Computed values

formula, space group, theory, real part of the dielectric constant at a wavelength of 633 nm, imaginary part of the dielectric function at 633 nm
tetragonal Y2Ni4InSn3, P-4m2, r2SCAN, -2.7, 11
tetragonal TaV2W2Si10, I4/mmm, r2SCAN, 19, 15
HfFeIr4Zn2, P4/mmm, r2SCAN, 8.7, 26
rhombohedral Mg6Cu7, R-3m, r2SCAN, -21, 14